Crystal & Case & Functional & Remark & Average DOS within approximately ±0.2 eV of the Fermi level [states/eV per atom] & Spin polarization P close to the Fermi level [%] & Largest atomic spin magnetic moment [μ_B] \\
\hline
Fe2CaSiP & thin (100)-oriented layer, approximately 8 Å thick, with Ba on the outermost Ca sites & DFT (r2SCAN) & doubtful: the cell isn't fully relaxed & 0.531 & -27.57 & 2.440 \\